ωB97M-V/C-PCM//B3LYP-D4 run on Al-N bond breaking by H3PO4(aq) in AlN modeled as an Al(NH2)2(NH3)-NHAl(NH2)2(NH3) cluster, 3 additional explicit H₂O, etchant at 1 mol L⁻¹, path starting with binding of the new group at the metal center (remark: this method missed its lab check; the metal has fewer neighbors than in many solids, so may react far more easily than its film; the metal may hold too few waters; ωB97M-V's barriers on metals are below measured ones; forms with a further bridge, which can be much lower, were left out) finished: Gibbs energy barrier at 25 °C (largest rise from the reactants or any minimum reached first) = 47.4 kJ/mol, log10 of the Eyring rate per bond in s⁻¹ (25 °C, 1 mol/L of etchant) = 4.5
ωB97M-V/C-PCM//B3LYP-D4 run on aqueous Si–Si hydrolysis of the silicon model cluster Si(SiH3)(OH)2–SiH3, alternative direct route with no adduct rather than the lowest route found, in neat water with 2 additional explicit waters (remark: this method missed its lab check) finished: Gibbs energy barrier at 25 °C (largest rise from the reactants or any minimum reached first) = 108.2 kJ/mol
ωB97M-V/C-PCM//B3LYP-D4 run on neutral Si–O bond hydrolysis in Si(OSiH3)(OH)2–OSiH3 (SiO2 cluster model) in water, no further explicit solvent waters, etchant at 1 M, associative pathway (remark: this method missed its lab check) finished: Gibbs energy barrier at 25 °C (largest rise from the reactants or any minimum reached first) = 141.6 kJ/mol, log10 of the Eyring rate per bond in s⁻¹ (25 °C, in pure water) = -12.0
ωB97M-V/SMD//B3LYP-D4 run on the aqueous cleavage of the Si-O bond of SiF3-OSi(OH)3 (a cluster model of SiO2) by F⁻, 6 further explicit waters, etchant at 1 mol/L, an alternative to the lowest path found, associative path (remark: this method missed its lab check) finished: Gibbs energy barrier at 25 °C (largest rise from the reactants or any minimum reached first) = 30.0 kJ/mol
ωB97M-V/SMD//B3LYP-D4 run on the aqueous cleavage of the Ti-N bond of Ti(OH)3-NH2 (a cluster model of the oxidised surface of a nitride of Ti) by HCl, 3 further explicit waters, etchant at 1 mol/L, its parts already together, a path on which the metal first binds the new group (remark: this method missed its lab check; the metal has fewer neighbors than in many solids, so may react far more easily than its film; the metal may hold too few waters; ωB97M-V's barriers on metals are below measured ones) finished: Gibbs energy barrier at 25 °C (largest rise from the reactants or any minimum reached first) = 43.7 kJ/mol, log10 of the Eyring rate per bond in s⁻¹ (25 °C, 1 mol/L of preassociated etchant) = 5.1
ωB97M-V/C-PCM//B3LYP-D4 run on aqueous reaction in which a water molecule, assisted by H3PO4, cleaves the Ge-H bond of GeH3-H, extra explicit H2O: 3, etchant: 1 mol/L, pathway: direct, no adduct (remark: this method missed its lab check; ωB97M-V's barriers for Ge and SiGe are far above those from measured etch rates) finished: Gibbs energy barrier at 25 °C (largest rise from the reactants or any minimum reached first) = 185.7 kJ/mol, log10 of the Eyring rate per bond in s⁻¹ (25 °C, 1 mol/L of etchant) = -19.7
r2SCAN-D4/SMD//B3LYP-D4 run on breaking of the In-O bond in a cluster model of In2O3, In(OH)2(H2O)-OIn(OH)2(H2O), by aqueous H2O2 along a pathway that preserves the latter's O-O bond, explicit solvation by 3 extra H2O, etchant conc. 1 M, alternate mechanism to the lowest found, via initial addition of the new ligand to the metal (remark: this method missed its lab check; the metal has fewer neighbors than in many solids, so may react far more easily than its film; the metal may hold too few waters; ωB97M-V's barriers on metals are below measured ones; forms with a further bridge, which can be much lower, were left out) finished: Gibbs energy barrier at 25 °C (largest rise from the reactants or any minimum reached first) = 37.9 kJ/mol
PBE0-D3(BJ)/SMD//B3LYP-D4 run on the aqueous cleavage of the Mo-O bond of MoO2(OH)-OMoO2OH (a cluster model of MoO3) by HF2⁻, 6 further explicit waters, etchant at 1 mol/L, a path on which the metal first binds the new group (remark: this method missed its lab check; the metal has fewer neighbors than in many solids, so may react far more easily than its film; the metal may hold too few waters; ωB97M-V's barriers on metals are below measured ones; forms with a further bridge, which can be much lower, were left out) finished: Gibbs energy barrier at 25 °C (largest rise from the reactants or any minimum reached first) = 30.6 kJ/mol, log10 of the Eyring rate per bond in s⁻¹ (25 °C, 1 mol/L of etchant) = 7.4
PBE0-D3(BJ)/SMD//B3LYP-D4 run on Ta-O bond breaking by H3PO4(aq) in Ta2O5 modeled as a TaO(OH)2-OTaO(OH)2 cluster, 3 additional explicit H₂O, etchant at 1 mol L⁻¹, path starting with binding of the new group at the metal center (remark: this method missed its lab check; the metal has fewer neighbors than in many solids, so may react far more easily than its film; the metal may hold too few waters; ωB97M-V's barriers on metals are below measured ones; forms with a further bridge, which can be much lower, were left out) finished: Gibbs energy barrier at 25 °C (largest rise from the reactants or any minimum reached first) = 57.7 kJ/mol
LC-ωPBE-D3(BJ)/SMD//B3LYP-D4 run on hydrolytic Si–N scission by the acid H3O⁺(aq) in a Si(NH2)2(OH)-NHSiH3 cluster representing silicon nitride, microsolvated by 6 extra waters, 1 mol/L etchant, associative route (remark: this method missed its lab check; probably overstates the barrier, as another protonated group would leave first; ωB97M-V's Si-N barriers are far below those from measured etch rates) finished: Gibbs energy barrier at 25 °C (largest rise from the reactants or any minimum reached first) = 61.5 kJ/mol, log10 of the Eyring rate per bond in s⁻¹ (25 °C, 1 mol/L of etchant) = 2.0
LC-ωPBE-D3(BJ)/SMD//B3LYP-D4 run on Si-N bond breaking by H2O (NH3-assisted, aqueous, Si3N4 cluster model Si(NHSiH3)(NH2)2-NH2), associative alternative to the lowest reaction path identified, at 1 M etchant with 3 more explicit waters (remark: this method missed its lab check; ωB97M-V's Si-N barriers are far below those from measured etch rates) finished: Gibbs energy barrier at 25 °C (largest rise from the reactants or any minimum reached first) = 65.1 kJ/mol
ωB97M-V/SMD//B3LYP-D4 run on Si–Ge bond oxidation by peracetic acid in water (SiH(GeH3)(SiH3)–GeH3 cluster model of SiGe), microsolvated by 3 additional H2O, etchant at 1 M, multistep oxidative route, not the lowest identified (remark: this method missed its lab check; rough, as a constrained structure stands in for a saddle; ωB97M-V's barriers for Ge and SiGe are far above those from measured etch rates) finished: Gibbs energy barrier at 25 °C (largest rise from the reactants or any minimum reached first) = 122.6 kJ/mol